DFT results

formula; theory; remark; electron barrier [eV]; hole barrier [eV]
Pd₃Sn(100) [Pm3̄m]/YCuS₂(100) [Pnma] stack; r2SCAN+rVV10 with HSE06 band edges; this method failed a lab check: a barrier's change between two metals on one substrate; 1.02; 1.63